AsAuSb (#198), P = 4 GPa by DFT-r2SCAN -> calculated bandgap energy 0.00 eV
Lu2O7Pt2 (#227) by revPBE0 -> calculated bandgap energy 4.07 eV
NbSi2Zr (#187), P = 5 GPa by OFR2 -> calculated bandgap energy 0.00 eV
Ga2MnPd (#123) by PBEsol+SOC (remark: not the ground state) -> calculated bandgap energy 0.00 eV
PbCoS2 (P4/nmm) by DFT-PBEsol -> calculated bandgap energy 0.00 eV
C8H6Te2 (#14) by PBE0-1/3 -> calculated bandgap energy 4.04 eV
Cd2Mn2SSe3 (P1), +1.2% uniaxial strain along [001] by CAM-B3LYP -> calculated bandgap energy 4.94 eV
Cu8In2PbSb4Sn (#65) by DFT-r2SCAN -> calculated bandgap energy 0.00 eV
Cd3In (Pm-3m), +1.6% biaxial strain in the (001) plane by PBEsol+D3(BJ) -> calculated bandgap energy 0.00 eV
S2SeZn3 (#160) by DFT-HSE06 -> calculated bandgap energy 2.76 eV
Cr3FeMo2 (#166) by optPBE-vdW -> calculated bandgap energy 0.00 eV
ordered Hf1.5Zr0.5CS (#164) by r²SCAN-L -> calculated bandgap energy 0.00 eV